r²SCAN run on WC-type NbN in P-6m2, +2% uniaxial strain along [11-20], other dimensions held finished: density of states within about 0.2 eV of the Fermi level = 0.082 states/eV per atom, energy relative to the unstrained cell = 7.717 meV/atom, uniaxial stress, positive in tension = 11.23 GPa
GGA-PBE run on Ti in Fm-3m finished: density of states within about 0.2 eV of the Fermi level = 1.629 states/eV per atom, mean Fermi velocity = 3.583 10⁵ m/s
GGA-PBE run on A15 Mo₃Si (remark: doubtful) finished: density of states within about 0.2 eV of the Fermi level = 0.410 states/eV per atom
TPSS run on TiNbRu₂ in P4/mmm, No. 123 finished: density of states within about 0.2 eV of the Fermi level = 0.731 states/eV per atom, mean Fermi velocity = 3.535 10⁵ m/s
GGA-PBE run on L12 Pt₃Sn in Pm-3m, No. 221, +2% biaxial strain in (001), no Poisson relaxation finished: density of states within about 0.2 eV of the Fermi level = 0.298 states/eV per atom, mean Fermi velocity = 3.026 10⁵ m/s
GGA-PBEsol run on Cd2C in Fm-3m finished: density of states within about 0.2 eV of the Fermi level = 0.132 states/eV per atom
r²SCAN run on WIr2Cu in P4/mmm, on the lattice of WIr2Al finished: density of states within about 0.2 eV of the Fermi level = 0.699 states/eV per atom, mean Fermi velocity = 5.803 10⁵ m/s, Drude plasma energy (mean over directions) = 7.210 eV, Drude plasma energy (in the basal plane) = 7.667 eV, Drude plasma energy (along c) = 6.198 eV, resistivity times mean free path, ρλ (mean over directions) = 6.359 10⁻¹⁶ Ω m²
RPBE run on Ta2Ag in P-3m1, on the lattice of Mo2Ag finished: density of states within about 0.2 eV of the Fermi level = 0.945 states/eV per atom, mean Fermi velocity = 3.738 10⁵ m/s
vdW-DF-cx run on TiN, 10 GPa finished: density of states within about 0.2 eV of the Fermi level = 0.391 states/eV per atom, mean Fermi velocity = 7.501 10⁵ m/s
r²SCAN run on TaNbW₂ in P4/mmm, No. 123 finished: density of states within about 0.2 eV of the Fermi level = 0.684 states/eV per atom, mean Fermi velocity = 6.718 10⁵ m/s, shear modulus (Hill average) = 71.26 GPa, Young's modulus (Hill average) = 195.3 GPa, elastic constant C11 = 339.8 GPa, elastic constant C12 = 223.9 GPa
r²SCAN run on W₂PdB₂ in Immm, No. 71, at the lattice parameters of W₂CoB₂ finished: density of states within about 0.2 eV of the Fermi level = 0.287 states/eV per atom, Drude plasma energy (mean over directions) = 4.344 eV, resistivity times mean free path, ρλ (mean over directions) = 14.20 10⁻¹⁶ Ω m²
GGA-PBE run on TaVN2 in P-6m2, on the lattice of TaNbN2 (remark: doubtful) finished: density of states within about 0.2 eV of the Fermi level = 0.084 states/eV per atom